Task: estimate the PBEsol result for Ge3Si5 in C2/c, no. 15.
Answer: theoretical bandgap 0.47 eV

Q: What does WC give for Co2GeSi in P2_1, no. 4 (+1.2% uniaxial strain parallel to [001])?
A: The theoretical bandgap is 0.00 eV.